Simulation summary

When TiRh7 (space group Fm-3m, #225) (+1% biaxial strain parallel to (001)) is calculated with HSEsol, the volume is 13.4 Å³ per atom. We ran r²SCAN+D3(BJ) on Ba4RhAsBrCl (space group P2/m, #10) and found that its effective mass of electrons is 0.48 m₀. When MgHg3SeSTe2 (space group Pm, #6) is calculated with HSEsol, the theoretical VBM–CBM gap is 0.38 eV. When AuNi (space group Pm-3m) is calculated with DFT-PBEsol (remark: without LO-TO splitting), the highest optical phonon frequency at Γ is 210 cm^-1. We ran PBEsol+D3(BJ) on In4PAsSb2 (space group Cm, #8) (remark: doubtful: it includes the strain energy of another functional's geometry) and found that its formation energy from the elements is -0.02 eV/atom. We ran DFT-HSE06 on Rb3O4F (space group I4/mmm) and found that its theoretical VBM–CBM gap is 0.00 eV. We ran SevenNet-l3i5 (machine-learned potential) on Ga4N3As (space group P3m1) (+1.5% biaxial strain in the (10-10) plane) and found that its strain energy is 3.028 meV per atom and its average in-plane stress (σxx + σyy)/2 (tensile > 0) is 2.304 GPa. When YLuH4 (space group P4/mmm, #123) (1/1 SL) is calculated with DFT-HSE06, the theoretical VBM–CBM gap is 0.00 eV. We ran DFT-PBEsol on Ag2HgSnSTe3 (space group Cm, #8) (pressure: 6 GPa) and found that its maximum first-shell S–neighbour separation r_max is 2.783 Å and its volume change is -14.07 %. When InGa4P2As3 (space group R3m, #160) (+2.4% biaxial strain parallel to (0001)) is calculated with GFN1-xTB (tight binding), the strain energy is 10.39 meV per atom and the average in-plane stress (σxx + σyy)/2 (tensile > 0) is 2.844 GPa. When KGaSnSeS3 (space group P1, #1) is calculated with DFT-HSE06 (remark: without LO-TO splitting), the highest optical phonon frequency at Γ is 371 cm^-1. When SrNiAuZn (space group R3m, #160) (using the SrNiCuZn cell parameters) is calculated with DFT-PBEsol, the electronic DOS in a window of about ±0.2 eV centered on the Fermi energy is 0.403 states/eV per atom and the average Fermi velocity is 5.518 10⁵ m/s. We ran DFT-HSE06 on SrNi2Zn2 (space group Fmmm, #69) and found that its electronic DOS in a window of about ±0.4 eV centered on the Fermi energy is 0.327 states/eV per atom and its maximum phonon frequency at Γ (simulation cell) is 201.9 cm^-1. We ran WC on Pb3SeTe2 (space group P-3m1, #164) and found that its volume is 32.3 Å³ per atom. We ran DFT-HSE06 on LiTiRhPb (space group F-43m) (at 10 GPa) and found that its volume is 14.8 Å³ per atom. When HfZrIn (space group P4/nmm, #129) (-2.4% biaxial strain parallel to (110)) is calculated with DFT-PBEsol, the volume is 21.6 Å³ per atom. When CsScTe2 (space group P63/mmc, #194) is calculated with DFT-PBEsol, the directional harmonic mean hole mass ⟨1/mh*⟩⁻¹ is 0.327 m₀, the Hill-averaged shear modulus GH is 18.48 GPa, the VRH-averaged elastic modulus E is 46.50 GPa, the elastic stiffness c11 is 51.19 GPa and the elastic stiffness c12 is 19.93 GPa. We ran WC on Ti3Ru4Al (space group Pmmm) and found that its electronic DOS in a window of about ±0.2 eV centered on the Fermi energy is 0.371 states/eV per atom. When CsAlTe2 (space group C2/c) is calculated with DFT (LDA), the formation energy from the elements is -0.86 eV/atom. When TaTiFe4 (space group F-43m, #216) (using the HfTiFe4 cell parameters) is calculated with DFT-PBEsol (remark: without LO-TO splitting), the highest optical phonon frequency at Γ is 383 cm^-1. When Ti2InB2 (space group Cmmm, #65) is calculated with DFT-r2SCAN, the volume is 12.6 Å³ per atom. When Li5Br4F (space group R-3m, #166) is calculated with DFT-PBEsol, the effective mass of electrons is 0.60 m₀. When K5CuO4 (space group C2/m, #12) is calculated with MACE-MPA-0 (machine-learned potential) (remark: without LO-TO splitting), the highest optical phonon frequency at Γ is 447 cm^-1. When ZrCu3S4 (space group P-43m, #215) (using the TiCu3S4 cell parameters) is calculated with HSE12s+SOC, the theoretical VBM–CBM gap is 0.00 eV.